When Sc<sub>5</sub>Ag<sub>4</sub>In (space group P4/mmm, #123) is calculated with PET-OMAD-S (machine-learned potential), the lowest ω<sub>opt</sub>(Γ) (< 0 if imaginary) is 51.50 cm^-1.
We ran PET-OMat-S (machine-learned potential) on Co<sub>2</sub>NiAgAl<sub>4</sub> (space group Cmmm, #65) and found that its lowest ω<sub>opt</sub>(Γ) (< 0 if imaginary) is 98.93 cm^-1.
We ran MACE-MPA-0 (machine-learned potential) on RhNi4Al5 (space group P4/mmm) and found that its lowest ω<sub>opt</sub>(Γ) (< 0 if imaginary) is 83.10 cm^-1.
When Pt7AlGe2 (space group I4/mmm) is calculated with MACE-MPA-0 (machine-learned potential), the lowest ω<sub>opt</sub>(Γ) (< 0 if imaginary) is 56.80 cm^-1.
We ran SevenNet-0 (machine-learned potential) on Ti<sub>5</sub>Pd<sub>3</sub> (space group P4/mmm, #123) (remark: doubtful: it relaxed to a cell whose proportions differ from the given one's by over 8%) and found that its lowest ω<sub>opt</sub>(Γ) (< 0 if imaginary) is 43.33 cm^-1.
We ran DFT (PBEsol) on In4GaP5 (space group I-4m2) and found that its lowest ω<sub>opt</sub>(Γ) (< 0 if imaginary) is 53.39 cm^-1.
We ran DFT (PBEsol) on CoCu2 (space group P2/m) and found that its lowest ω<sub>opt</sub>(Γ) (< 0 if imaginary) is 104.5 cm^-1.
We ran PET-OMAD-S (machine-learned potential) on Nb3WMo2 (space group Imma) and found that its lowest ω<sub>opt</sub>(Γ) (< 0 if imaginary) is 114.8 cm^-1.
When Ba<sub>6</sub>NiCu (space group P-31c, #163) is calculated with SevenNet-l3i5 (machine-learned potential), the lowest ω<sub>opt</sub>(Γ) (< 0 if imaginary) is 24.22 cm^-1.
When Y6C2PS3 (space group C2/m) is calculated with MACE-MPA-0 (machine-learned potential), the lowest ω<sub>opt</sub>(Γ) (< 0 if imaginary) is 114.0 cm^-1.
When Fe<sub>3</sub>Pt<sub>2</sub>Ni (space group C2/m, #12) is calculated with EAM (force field), the lowest ω<sub>opt</sub>(Γ) (< 0 if imaginary) is 64.82 cm^-1.
When Fe<sub>5</sub>Pt<sub>2</sub>Pd<sub>2</sub>Ni (space group P4mm, #99) is calculated with DFT (r2SCAN), the lowest ω<sub>opt</sub>(Γ) (< 0 if imaginary) is 47.28 cm^-1.